Simulation summary

O₄VZr (P2/c); vdW-DF-cx; calculated largest spacing between adjacent energy levels near the Fermi level: 1.874 eV; calculated energy separation between the highest filled and lowest empty states: 0.000 eV
S₃Te₄Zn₇ (Imm2), neutral vacant sulfur site (site 2 of 2), calculated in a cell of 28 atoms; DFT (r2SCAN); calculated largest spacing between adjacent energy levels near the Fermi level: 1.191 eV; calculated energy separation between the highest filled and lowest empty states: 1.191 eV
Sr2AlNbO6 (Fm-3m), Cr substituting for Al, 1 in 4; r2SCAN+rVV10; calculated largest spacing between adjacent energy levels near the Fermi level: 2.183 eV; calculated energy separation between the highest filled and lowest empty states: 2.183 eV
Cd3HgS4 (P-4m2), P substituting for S (next to 4 Cd), 1 in 16; hybrid DFT (HSE06); calculated largest spacing between adjacent energy levels near the Fermi level: 1.216 eV; calculated energy separation between the highest filled and lowest empty states: 0.000 eV
gamma-tellurium dioxide (P2₁2₁2₁); DFT-PBEsol; calculated largest spacing between adjacent energy levels near the Fermi level: 2.910 eV; calculated energy separation between the highest filled and lowest empty states: 2.910 eV [experiment: TeO2 (α, P41212): optical gap 3.75 eV]
Bi3Sb3Se2Te7 (Cm), S substituting for Se (next to 1 Bi and 2 Sb), 1 in 6; r2SCAN+rVV10; calculated largest spacing between adjacent energy levels near the Fermi level: 0.664 eV; calculated energy separation between the highest filled and lowest empty states: 0.664 eV
HfNb₃O₆ (R3̄), yttrium substitutional on hafnium, 1 in every 4 substituted; DD-RSH-CAM; calculated largest spacing between adjacent energy levels near the Fermi level: 1.404 eV; calculated energy separation between the highest filled and lowest empty states: 0.714 eV; maximum atom-resolved spin moment: 0.155 μ_B
C₂Co₃O₁₀Se₂ (C2/m), nickel substitutional on cobalt (site 1 of 2), 1 in every 6 substituted; GW (G₀W₀@r2SCAN); calculated largest spacing between adjacent energy levels near the Fermi level: 3.051 eV; calculated energy separation between the highest filled and lowest empty states: 3.051 eV
ZnTe (F-43m), Be substituting for Zn, 1 in 16; DFT (LDA); calculated largest spacing between adjacent energy levels near the Fermi level: 1.097 eV; calculated energy separation between the highest filled and lowest empty states: 1.097 eV [experiment: undoped ZnTe (sphalerite, F-43m): band gap 2.25 eV (at Γ)]
Cd₃S₄Se₂Zn₃ (P4̄m2); BLYP+D3(BJ); calculated largest spacing between adjacent energy levels near the Fermi level: 1.284 eV; calculated energy separation between the highest filled and lowest empty states: 1.284 eV
wolframite InTaO4 (P2/c), Pt substituting for Ta, 25% Pt; hybrid DFT (HSE06); calculated largest spacing between adjacent energy levels near the Fermi level: 2.304 eV; calculated energy separation between the highest filled and lowest empty states: 1.302 eV; total spin magnetic moment of the cell: 1 μ_B; maximum atom-resolved spin moment: 0.350 μ_B
calcium metagermanate wollastonite (P1̄); WC; calculated largest spacing between adjacent energy levels near the Fermi level: 3.661 eV; calculated energy separation between the highest filled and lowest empty states: 3.661 eV